Relaxed structures from a DFT study of interstitial Zn near the interface of amorphous HfO2 on amorphous In3GaZn2O8

They can include metastable forms and reference structures, such as a clean host or a free molecule. Learned potentials proposed many of the starting structures, and made any amorphous part.

A periodic cell (Ga10Hf40In30O160Zn21, charge +2), relaxed in r2SCAN:
261
Lattice="11 0 0 0 11 0 0 0 26.6804" pbc="T T T"
O 4.391 5.706 0.266
In 1.732 9.281 0.27
O 5.089 0.028 0.489
O 3.489 8.259 0.654
Ga 0.803 4.104 0.767
O 10.514 5.412 0.93
In 9.658 1.819 1.011
Zn 5.103 1.902 1.092
O 0.434 7.804 1.151
Zn 6.932 7.419 1.448
O 7.02 5.3 1.493
O 7.433 9.702 1.451
O 8.871 7.362 1.589
In 9.633 9.39 1.793
O 0.569 2.614 1.89
In 4.854 9.516 1.936
O 0.707 10.241 1.891
O 1.961 5.06 1.97
In 3.693 6.498 2.05
In 1.875 0.98 2.069
Zn 7.233 0.392 2.4
O 3.589 2.174 2.42
In 8.912 5.292 2.372
Ga 0.775 6.472 2.435
O 9.238 0.395 2.499
O 6.461 2.268 2.511
Zn 5.974 4.108 2.573
O 5.389 7.623 2.728
O 9.163 3.215 2.776
O 3.132 10.414 2.917
Zn 3.044 3.817 3.305
O 2.18 7.358 3.267
O 4.606 5.046 3.466
O 5.771 10.686 3.553
O 10.54 5.938 3.686
In 1.55 9.245 3.713
Zn 4.255 0.86 3.838
O 10.285 9.091 3.887
Zn 7.792 2.46 3.996
In 10.994 3.413 4.015
O 0.701 1.29 4.239
O 7.901 5.639 4.248
In 9.955 0.123 4.537
In 5.753 6.613 4.667
In 9.244 7.391 4.691
O 1.863 3.955 4.791
O 7.281 8.117 4.839
O 8.005 0.695 4.938
In 6.633 9.946 5.353
O 3.491 1.355 5.476
O 9.769 3.656 5.649
O 7.033 3.114 5.675
O 3.834 6.928 5.685
O 1.848 9.295 5.764
Ga 8.065 4.673 5.871
In 1.538 1.208 6.233
In 2.599 5.287 6.228
O 4.738 9.723 6.348
O 6.301 5.531 6.359
O 10.677 0.067 6.517
Ga 3.353 8.478 6.545
O 9.879 7.98 6.565
Ga 4.244 0.43 6.902
Zn 5.478 3.606 6.871
In 7.611 1.451 6.967
Zn 0.324 9.189 6.988
O 7.468 10.376 7.215
O 5.551 1.589 7.415
O 8.81 5.344 7.447
O 3.802 4.239 7.503
O 0.993 5.562 7.462
In 10.561 4.005 7.674
O 2.715 0.331 7.893
O 0.842 2.29 7.924
Ga 9.123 7.085 7.945
O 9.064 2.346 8.088
Zn 6.345 6.085 8.171
O 2.837 8.107 8.283
In 10.301 0.597 8.559
O 7.511 7.582 8.749
O 6.318 4.101 8.791
O 0.487 9.783 8.865
Zn 1.445 6.74 8.973
In 7.011 9.703 9.104
O 10.391 7.045 9.286
Zn 5.393 1.326 9.426
Zn 2.121 1.966 9.357
In 2.624 9.831 9.511
In 4.298 4.474 9.554
O 4.946 10.392 9.598
O 7.263 1.212 9.702
O 9.042 10.047 9.737
In 7.994 3.377 9.75
O 10.027 4.268 9.798
O 5.26 6.442 9.821
O 3.971 2.46 9.9
O 2.634 5.659 10.235
Ga 10.496 8.815 10.254
O 10.416 1.224 10.511
O 2.302 0.478 10.746
O 1.312 8.016 10.711
Ga 9.783 5.932 10.78
In 6.99 7.088 10.999
In 3.74 7.23 11.058
In 8.512 0.583 11.246
O 1.638 2.978 11.207
O 7.984 5.28 11.165
O 6.636 9.121 11.18
O 9.144 7.678 11.339
In 10.587 3.059 11.566
O 3.507 9.171 11.601
Ga 5.122 10.137 11.565
Zn 0.739 0.402 11.827
O 8.478 2.711 11.764
In 3.542 1.932 11.945
O 4.041 4.087 12.103
In 2.02 4.812 12.108
O 10.791 9.712 12.077
O 5.418 0.9 12.242
O 10.859 5.271 12.181
O 5.363 6.796 12.541
In 1.33 8.368 12.779
Zn 8.042 4.235 12.891
O 10.787 1.529 13.138
In 9.111 8.819 13.096
O 8.079 10.741 13.066
Ga 4.984 5.125 13.243
O 2.546 6.608 13.232
O 2.597 1.014 13.606
O 5.168 9.85 13.654
O 6.399 4.136 13.816
O 10.692 7.545 13.892
O 1.207 3.959 13.97
Zn 5.829 8.056 14.017
O 7.692 7.771 14.104
Hf 6.339 0.408 14.201
Zn 3.361 10.366 14.338
O 9.181 4.652 14.404
Hf 10.964 5.627 14.364
Zn 9.714 0.746 14.63
Hf 1.122 2.059 14.662
O 2.192 8.789 14.707
O 4.318 5.314 14.993
O 5.212 1.958 15.075
Hf 3.133 6.982 15.319
O 8.041 0.47 15.421
O 0.441 10.981 15.364
Zn 8.277 6.765 15.563
O 10.36 2.453 15.663
O 4.863 7.998 15.722
Hf 5.803 3.922 15.762
O 1.474 5.939 15.851
O 5.791 10.711 16.131
O 2.408 2.347 16.215
O 9.976 5.992 16.268
O 3.103 10.665 16.335
O 7.464 2.841 16.426
Hf 9.216 3.924 16.407
O 6.991 5.449 16.377
Hf 1.303 9.738 16.59
Hf 4.278 1.228 16.755
O 7.613 7.974 17.092
Hf 7.785 0.959 17.323
O 4.536 3.475 17.314
O 2.483 7.819 17.308
Hf 5.813 8.975 17.252
O 10.794 8.281 17.38
O 0.133 4.139 17.558
O 9.529 10.662 17.618
Hf 0.601 6.395 17.651
Hf 2.021 3.321 17.886
O 5.829 1.28 18.138
O 9.223 2.028 18.348
O 8.639 4.642 18.257
Hf 7.067 6.027 18.341
Hf 9.053 8.806 18.349
O 5.264 7.348 18.395
O 1.352 10.636 18.463
O 7.275 10.114 18.581
O 3.321 1.87 18.667
O 2.159 5.194 18.734
O 4.595 9.83 18.763
O 0.839 2.161 19.084
Hf 10.55 0.496 19.176
Hf 3.464 8.094 19.155
Hf 5.151 3.015 19.336
O 5.99 4.777 19.323
Hf 10.115 3.663 19.4
O 8.345 7.148 19.506
O 10.64 5.797 19.55
O 1.4 7.71 19.757
O 10.023 9.519 19.983
Hf 2.587 0.548 20.058
O 6.757 2.112 20.139
Hf 6.122 10.956 20.116
O 3.65 6.671 20.575
O 4.522 1.045 20.733
Hf 1.502 5.765 20.654
O 2.938 9.592 20.744
O 9.883 1.847 20.773
O 8.704 4.194 20.854
O 0.755 0.122 20.983
O 4.302 3.707 21.101
O 0.51 3.96 21.061
Hf 9.249 6.185 21.162
Hf 0.675 9.031 21.247
O 7.794 0.229 21.397
Hf 8.058 2.365 21.569
O 5.838 9.534 21.588
O 2.353 1.914 21.668
O 0.088 6.925 21.9
Hf 0.428 2.122 22.14
Hf 4.457 5.595 22.056
O 8.164 7.664 22.072
O 6.453 5.498 22.386
O 2.344 5.617 22.508
Hf 4.132 2.167 22.594
Hf 4.008 9.216 22.614
Hf 8.016 9.591 22.566
O 1.963 8.59 22.836
O 10.124 9.434 22.75
O 6.395 2.276 22.997
O 9.007 5.455 23.102
O 4.099 0.149 23.156
O 4.639 7.379 23.269
O 9.135 2.435 23.372
O 4.319 4.093 23.614
O 0.66 0.657 23.73
Zn 6.347 4.101 23.734
O 0.545 3.279 23.822
Hf 7.445 6.695 23.812
Hf 1.405 6.86 23.801
O 7.216 8.694 24.237
O 8.577 10.858 24.246
Hf 9.786 4.232 24.503
O 3.235 1.999 24.571
Hf 10.491 10.205 24.636
Hf 7.621 1.64 24.715
O 3.841 9.265 24.826
O 6.14 0.266 24.895
O 0.024 5.887 24.93
O 5.903 5.863 24.974
O 2.84 6.249 25.048
O 7.803 3.676 25.14
O 0.597 8.495 25.235
Hf 4.115 0.211 25.27
Hf 1.14 1.875 25.309
O 8.503 6.274 25.515
Hf 4.524 7.39 25.523
Hf 3.76 4.291 25.585
Hf 7.269 9.894 26.08
O 10.799 0.551 26.167
O 10.483 3.136 26.181
O 9.28 9.144 26.192
O 5.269 3.175 26.325
O 2.097 3.504 26.303
Zn 6.694 4.732 26.419
Hf 10.101 7.123 26.363
O 2.376 0.352 26.475
O 7.966 1.061 26.616
O 6.066 8.283 26.552

A periodic cell (Ga10Hf40In30O160Zn21, charge +2), relaxed in HSE06:
261
Lattice="11 0 0 0 11 0 0 0 26.6804" pbc="T T T"
O 4.373 5.73 0.266
In 1.717 9.252 0.265
O 5.05 0.041 0.511
O 3.486 8.274 0.648
Ga 0.792 4.084 0.777
O 10.505 5.396 0.934
In 9.667 1.799 1.013
Zn 5.104 1.911 1.113
O 0.432 7.786 1.135
O 7.434 9.702 1.441
O 7.043 5.302 1.492
Zn 6.925 7.422 1.451
O 8.87 7.368 1.571
In 9.622 9.39 1.792
O 0.585 2.569 1.878
In 4.833 9.524 1.941
O 0.7 10.227 1.878
In 1.906 0.952 1.973
O 1.951 5.064 1.956
In 3.686 6.512 2.048
Zn 7.219 0.383 2.407
O 3.576 2.162 2.432
In 8.922 5.292 2.387
Ga 0.768 6.468 2.431
O 9.23 0.391 2.5
O 6.478 2.282 2.514
Zn 5.986 4.125 2.569
O 5.374 7.636 2.726
O 9.197 3.218 2.788
O 3.107 10.409 2.906
O 2.171 7.378 3.235
Zn 3.034 3.828 3.281
O 4.604 5.059 3.445
O 5.746 10.685 3.558
O 10.516 5.996 3.675
In 1.528 9.247 3.699
Zn 4.205 0.842 3.856
O 10.263 9.1 3.881
Zn 7.806 2.453 3.998
In 0 3.36 4.04
O 0.652 1.287 4.299
O 7.9 5.638 4.251
In 9.933 0.11 4.546
In 5.73 6.61 4.671
In 9.221 7.402 4.686
O 1.846 4.006 4.753
O 7.255 8.113 4.837
O 7.991 0.676 4.939
In 6.604 9.934 5.351
O 3.443 1.312 5.503
O 7.046 3.106 5.68
O 9.776 3.673 5.653
O 3.805 6.915 5.682
O 1.819 9.292 5.744
Ga 8.066 4.669 5.868
In 2.578 5.271 6.233
In 1.506 1.122 6.264
O 6.297 5.529 6.345
O 4.711 9.71 6.334
O 10.636 0.023 6.534
Ga 3.322 8.472 6.53
O 9.866 7.933 6.563
Ga 4.229 0.408 6.919
Zn 5.484 3.601 6.876
In 7.593 1.436 6.959
Zn 0.299 9.159 6.991
O 7.417 10.372 7.214
O 5.536 1.579 7.402
O 3.81 4.26 7.494
O 8.793 5.311 7.46
O 0.993 5.509 7.489
In 10.55 3.968 7.675
O 2.707 0.286 7.915
O 0.824 2.246 7.925
Ga 9.119 7.045 7.949
O 9.051 2.308 8.075
Zn 6.341 6.059 8.169
O 2.788 8.107 8.259
In 10.274 0.572 8.569
O 7.506 7.559 8.741
O 6.31 4.088 8.801
O 0.453 9.763 8.875
Zn 1.442 6.714 8.988
In 7.003 9.666 9.096
O 10.377 7.019 9.295
Zn 5.389 1.323 9.42
Zn 2.11 1.93 9.364
In 4.282 4.463 9.537
In 2.589 9.79 9.527
O 4.979 10.388 9.581
O 7.257 1.253 9.725
In 7.989 3.361 9.744
O 9.01 10.04 9.743
O 10.007 4.239 9.794
O 5.246 6.414 9.83
O 3.959 2.459 9.903
O 2.64 5.647 10.261
Ga 10.474 8.796 10.262
O 10.395 1.197 10.516
O 1.286 8.012 10.72
O 2.294 0.446 10.752
Ga 9.772 5.907 10.782
In 6.978 7.056 10.98
In 3.756 7.184 11.11
In 8.49 0.585 11.244
O 1.622 2.956 11.21
O 7.98 5.269 11.166
O 6.615 9.073 11.165
O 9.13 7.66 11.334
O 3.523 9.137 11.544
Ga 5.121 10.117 11.537
In 10.58 3.033 11.553
Zn 0.72 0.38 11.829
O 8.487 2.707 11.763
In 3.531 1.909 11.937
O 4.013 4.053 12.137
In 2.01 4.781 12.112
O 10.775 9.686 12.091
O 5.394 0.87 12.235
O 10.854 5.242 12.174
O 5.374 6.753 12.554
In 1.29 8.319 12.782
Zn 8.024 4.213 12.893
O 8.048 10.718 13.038
O 10.79 1.522 13.144
In 9.088 8.802 13.077
O 2.56 6.596 13.212
Ga 4.965 5.092 13.261
O 2.598 1.01 13.602
O 5.152 9.834 13.65
O 6.383 4.107 13.823
O 10.665 7.508 13.876
O 1.207 3.953 13.973
Zn 5.827 8.044 14.011
O 7.694 7.805 14.14
Hf 6.331 0.382 14.191
Zn 3.345 10.349 14.332
O 9.165 4.639 14.409
Hf 10.948 5.598 14.361
Zn 9.725 0.755 14.655
Hf 1.129 2.047 14.657
O 2.173 8.769 14.693
O 4.315 5.302 15.008
O 5.215 1.932 15.083
Hf 3.127 6.972 15.319
O 8.036 0.467 15.402
O 0.45 10.98 15.38
Zn 8.269 6.753 15.569
O 10.369 2.458 15.661
O 4.853 7.984 15.721
Hf 5.802 3.899 15.769
O 1.462 5.938 15.84
O 5.807 10.697 16.14
O 2.405 2.328 16.222
O 9.972 5.969 16.266
O 3.107 10.645 16.332
O 7.459 2.821 16.433
Hf 9.206 3.91 16.413
O 6.995 5.422 16.382
Hf 1.308 9.726 16.594
Hf 4.276 1.214 16.759
O 7.603 7.948 17.112
Hf 7.771 0.931 17.312
O 4.536 3.437 17.313
O 2.479 7.806 17.306
Hf 5.803 8.956 17.257
O 10.787 8.264 17.384
O 0.125 4.125 17.562
Hf 0.59 6.373 17.642
O 9.508 10.643 17.622
Hf 2.005 3.299 17.887
O 5.822 1.258 18.15
O 9.212 2.005 18.349
O 8.64 4.628 18.259
Hf 7.063 6.01 18.343
O 5.26 7.329 18.398
Hf 9.047 8.788 18.354
O 1.341 10.626 18.461
O 7.263 10.091 18.584
O 3.312 1.861 18.673
O 2.144 5.176 18.725
O 4.59 9.801 18.765
O 0.827 2.144 19.084
Hf 10.538 0.482 19.175
Hf 3.46 8.068 19.159
Hf 5.143 2.993 19.342
O 5.985 4.748 19.301
Hf 10.107 3.645 19.401
O 8.342 7.128 19.511
O 10.638 5.782 19.553
O 1.403 7.694 19.76
O 10.021 9.505 19.979
Hf 2.575 0.536 20.058
Hf 6.112 10.941 20.118
O 6.738 2.087 20.156
Hf 1.496 5.752 20.649
O 3.641 6.639 20.572
O 4.506 1.024 20.734
O 2.929 9.578 20.743
O 9.877 1.835 20.774
O 8.7 4.175 20.852
O 0.746 0.11 20.976
O 4.308 3.692 21.113
O 0.505 3.945 21.054
Hf 9.247 6.167 21.16
Hf 0.671 9.017 21.244
O 7.789 0.21 21.394
Hf 8.052 2.346 21.571
O 5.833 9.524 21.592
O 2.346 1.898 21.67
O 0.087 6.914 21.894
Hf 0.421 2.114 22.136
Hf 4.439 5.583 22.075
O 8.162 7.644 22.073
O 6.436 5.487 22.4
O 2.332 5.607 22.506
Hf 4.125 2.151 22.596
Hf 4.003 9.212 22.617
Hf 8.015 9.573 22.561
O 10.12 9.421 22.748
O 1.956 8.581 22.832
O 6.392 2.258 23.005
O 9 5.437 23.094
O 4.109 0.142 23.165
O 4.625 7.376 23.263
O 9.119 2.427 23.372
O 4.307 4.077 23.627
O 0.646 0.654 23.722
Zn 6.329 4.083 23.74
O 0.523 3.269 23.82
Hf 7.443 6.676 23.808
Hf 1.397 6.854 23.797
O 7.226 8.674 24.233
O 8.569 10.839 24.24
Hf 9.768 4.235 24.514
O 3.223 1.976 24.575
Hf 10.488 10.198 24.631
Hf 7.625 1.626 24.716
O 3.839 9.262 24.819
O 6.139 0.257 24.923
O 0.019 5.885 24.928
O 5.894 5.866 24.977
O 2.838 6.249 25.038
O 7.788 3.66 25.138
O 0.596 8.493 25.232
Hf 4.113 0.2 25.278
Hf 1.128 1.879 25.294
O 8.512 6.23 25.502
Hf 4.519 7.394 25.525
Hf 3.748 4.304 25.598
Hf 7.284 9.878 26.072
O 10.798 0.548 26.151
O 10.474 3.127 26.185
O 9.286 9.133 26.185
O 2.084 3.502 26.298
O 5.246 3.201 26.355
Zn 6.699 4.739 26.416
Hf 10.09 7.111 26.37
O 2.361 0.331 26.476
O 6.066 8.285 26.543
O 7.985 1.052 26.609

A periodic cell (Ga10Hf40In30O160Zn21, charge +1, net moment 1 μB), relaxed in HSE06:
261
Lattice="11 0 0 0 11 0 0 0 26.6804" pbc="T T T"
O 4.372 5.71 0.24
In 1.719 9.296 0.293
O 4.969 0.039 0.517
O 3.483 8.271 0.638
Ga 0.797 4.072 0.764
O 10.525 5.405 0.924
In 9.659 1.796 1.013
Zn 5.006 1.902 1.113
O 0.43 7.805 1.141
O 7.452 9.681 1.413
O 7.015 5.307 1.483
Zn 6.926 7.457 1.456
O 8.877 7.358 1.572
In 9.651 9.377 1.805
O 0.532 2.607 1.899
O 1.964 5.048 1.944
O 0.719 10.237 1.92
In 3.7 6.497 2.022
In 4.775 9.534 1.965
Zn 7.217 0.367 2.353
In 1.759 0.992 2.383
In 8.9 5.294 2.351
Ga 0.771 6.452 2.405
O 9.233 0.377 2.507
O 3.517 2.16 2.467
O 6.396 2.241 2.531
Zn 5.98 4.107 2.56
O 5.367 7.643 2.72
O 9.133 3.223 2.78
O 3.099 10.395 3.029
O 2.183 7.326 3.239
Zn 3.024 3.852 3.313
O 4.604 5.06 3.444
O 5.777 10.662 3.552
O 10.544 5.907 3.665
Zn 4.302 0.884 3.843
In 1.563 9.167 3.805
O 10.295 9.069 3.904
Zn 7.772 2.413 3.979
In 10.943 3.506 4.035
O 7.915 5.643 4.242
O 0.647 1.349 4.288
In 9.949 0.096 4.559
In 5.726 6.604 4.667
In 9.227 7.381 4.692
O 1.84 3.962 4.811
O 7.251 8.09 4.868
O 8.008 0.665 4.957
In 6.626 9.924 5.366
O 3.467 1.349 5.469
O 7.038 3.088 5.666
O 9.761 3.697 5.692
O 3.842 6.889 5.77
Ga 8.048 4.663 5.857
O 1.856 9.124 5.862
In 1.524 1.306 6.261
In 2.581 5.259 6.26
O 6.282 5.486 6.328
O 4.728 9.711 6.376
O 10.713 0.077 6.541
O 9.851 7.976 6.565
Ga 3.395 8.429 6.652
Ga 4.231 0.427 6.879
Zn 5.469 3.583 6.854
In 7.602 1.441 6.957
Zn 0.292 9.19 7.003
O 7.441 10.378 7.234
O 5.543 1.571 7.412
O 3.789 4.2 7.509
O 8.748 5.357 7.46
O 0.972 5.554 7.481
In 10.511 4.016 7.701
O 2.7 0.371 7.868
Ga 9.085 7.1 7.943
O 0.823 2.332 7.954
O 9.045 2.31 8.102
Zn 6.431 6.022 8.143
O 2.969 8.105 8.47
In 10.294 0.585 8.58
O 7.487 7.598 8.748
O 6.332 4.047 8.792
O 0.504 9.759 8.904
Zn 1.343 6.672 9.025
In 7.015 9.71 9.12
O 10.33 7.036 9.295
Zn 5.384 1.322 9.421
Zn 2.076 2.065 9.418
In 4.325 4.44 9.537
In 2.617 9.971 9.473
O 4.91 10.401 9.605
O 7.25 1.193 9.751
In 7.992 3.34 9.768
O 9.99 4.263 9.811
O 5.302 6.374 9.759
O 9.05 10.046 9.753
O 3.969 2.461 9.933
O 2.665 5.628 10.205
Ga 10.489 8.791 10.284
O 10.409 1.233 10.522
In 3.713 7.375 10.585
O 2.279 0.527 10.77
Ga 9.744 5.929 10.803
O 1.236 7.873 10.753
In 6.945 7.073 11.018
O 6.565 9.092 11.14
O 1.615 3.017 11.211
O 7.956 5.285 11.179
In 8.523 0.587 11.264
O 9.106 7.679 11.349
O 3.45 9.136 11.547
In 10.583 3.068 11.598
Ga 5.071 10.12 11.568
Zn 0.715 0.388 11.847
O 8.484 2.714 11.78
In 3.536 1.946 11.973
In 2.027 4.851 12.085
O 10.811 9.677 12.082
O 5.382 0.879 12.249
O 4.001 4.067 12.15
O 10.848 5.262 12.174
O 5.267 6.807 12.482
In 1.331 8.311 12.783
Zn 8.056 4.249 12.909
O 8.052 10.701 13.04
In 9.104 8.8 13.102
O 10.769 1.516 13.152
Ga 4.968 5.153 13.217
O 2.254 6.486 13.441
O 2.588 1.009 13.608
O 5.13 9.834 13.631
O 6.387 4.162 13.789
O 10.654 7.565 13.924
O 1.187 3.92 13.952
Zn 5.779 8.023 13.973
O 7.657 7.781 14.097
Hf 6.327 0.375 14.185
O 9.226 4.674 14.397
Hf 0.046 5.651 14.366
Zn 3.34 10.353 14.354
Zn 9.722 0.745 14.677
Hf 1.119 2.052 14.659
O 2.189 8.77 14.716
O 4.334 5.326 14.986
O 5.232 1.947 15.058
O 8.027 0.448 15.407
Hf 3.103 6.948 15.36
O 0.441 10.968 15.375
Zn 8.294 6.758 15.527
O 10.358 2.442 15.679
Hf 5.818 3.915 15.731
O 4.844 7.986 15.708
O 1.496 5.856 15.944
O 5.773 10.695 16.112
O 2.409 2.35 16.21
O 10.001 5.995 16.267
O 3.093 10.674 16.343
O 7.481 2.83 16.404
Hf 9.224 3.939 16.387
O 7.025 5.425 16.357
Hf 1.304 9.726 16.593
Hf 4.28 1.238 16.739
O 7.608 7.952 17.087
Hf 5.801 8.952 17.23
Hf 7.78 0.95 17.31
O 4.564 3.445 17.286
O 2.475 7.812 17.316
O 10.79 8.274 17.389
O 0.109 4.116 17.573
O 9.517 10.649 17.616
Hf 0.58 6.382 17.682
Hf 1.991 3.306 17.88
O 5.829 1.266 18.126
O 8.642 4.626 18.246
Hf 7.075 6.01 18.32
Hf 9.041 8.795 18.341
O 9.2 1.992 18.377
O 5.263 7.327 18.377
O 1.339 10.624 18.46
O 7.266 10.099 18.562
O 3.315 1.877 18.658
O 2.147 5.158 18.747
O 4.602 9.796 18.753
O 0.827 2.136 19.08
Hf 10.537 0.475 19.182
Hf 3.468 8.069 19.157
Hf 5.152 2.999 19.322
O 5.992 4.757 19.286
Hf 10.101 3.633 19.402
O 8.35 7.125 19.491
O 10.635 5.77 19.558
O 1.399 7.675 19.748
Hf 2.574 0.54 20.044
O 10.017 9.5 19.975
O 6.735 2.082 20.149
Hf 6.109 10.93 20.102
O 3.651 6.644 20.568
O 4.506 1.014 20.712
Hf 1.499 5.737 20.659
O 2.926 9.572 20.721
O 9.883 1.824 20.783
O 8.692 4.163 20.845
O 0.753 0.099 20.972
O 4.317 3.684 21.093
O 0.498 3.939 21.055
Hf 9.248 6.153 21.156
Hf 0.681 9.008 21.234
O 7.79 0.199 21.38
Hf 8.051 2.33 21.568
O 5.835 9.51 21.566
O 2.349 1.896 21.659
O 0.092 6.904 21.891
Hf 0.427 2.104 22.146
Hf 4.459 5.575 22.059
O 8.169 7.632 22.055
O 6.457 5.468 22.383
O 2.346 5.598 22.5
Hf 8.043 9.563 22.544
Hf 4.133 2.144 22.581
Hf 4.019 9.192 22.6
O 10.134 9.408 22.737
O 1.968 8.569 22.815
O 6.397 2.24 23.002
O 4.108 0.131 23.136
O 9.014 5.426 23.088
O 4.648 7.35 23.238
O 9.12 2.42 23.367
O 4.325 4.074 23.605
O 0.639 0.646 23.711
Zn 6.345 4.071 23.732
O 0.534 3.252 23.821
Hf 7.457 6.663 23.8
Hf 1.403 6.848 23.796
O 7.248 8.663 24.206
O 8.585 10.829 24.228
Hf 9.784 4.212 24.509
O 3.257 1.99 24.557
Hf 10.504 10.18 24.631
Hf 7.631 1.609 24.721
O 3.895 9.23 24.771
O 6.157 0.233 24.931
O 0.032 5.864 24.918
O 5.911 5.852 24.96
O 2.848 6.231 25.019
O 7.79 3.648 25.137
Hf 4.107 0.177 25.247
O 0.602 8.464 25.223
Hf 1.144 1.828 25.312
O 8.528 6.235 25.491
Hf 4.531 7.375 25.509
Hf 3.74 4.275 25.571
Hf 7.306 9.846 26.048
O 10.764 0.536 26.146
O 10.476 3.117 26.181
O 9.299 9.112 26.164
O 2.313 0.231 26.268
O 2.084 3.474 26.29
O 5.234 3.19 26.358
Zn 6.677 4.719 26.414
Hf 10.111 7.107 26.351
O 6.084 8.262 26.507
O 7.978 1.043 26.615
